Computed values

Formula	Symmetry	System	Theory	Highest long-lived on-site d-electron moment in the paramagnetic (PM) phase [μ_B]	Highest instantaneous on-site magnetic moment of the d electrons [μ_B]
tetragonal Co-Cu-Al compound CoCu5Al	I4mm, no. 107	(100) facet, 6.5 Å film	PBEsol+DMFT	1.732	1.898
tetragonal Mg-Mn-Sn compound MgMnSn	P4/nmm, no. 129	Cd_Mg, 1 in 8	PBEsol+DMFT	3.468	3.615